An O vacancy (charge 0; 0.5 Å into the amorphous Al2O3 from the interface; nearest its centre are Al at 1.4 Å, Al at 1.5 Å and O at 2.1 Å) in a stack of amorphous Al2O3 on amorphous SiO2 was studied in PBEsol on HSE06 geometries (remark: atoms' shifts narrowly missed their lab check; one small model of the interface), where its defect-induced initial-state ΔE_B(Al 2p) for one atom at a distance of 3.3 Å from the defect center equals -0.14 eV, its defect-induced initial-state ΔE_B(O 1s) for one atom at a distance of 3.3 Å from the defect center equals 0.00 eV, its defect-induced initial-state ΔE_B(O 1s) for one atom at a distance of 3.4 Å from the defect center equals -0.23 eV, its defect-induced initial-state ΔE_B(Si 2p) for one atom at a distance of 3.5 Å from the defect center equals -0.29 eV and its defect-induced initial-state ΔE_B(Al 2p) for one atom at a distance of 3.5 Å from the defect center equals -0.12 eV.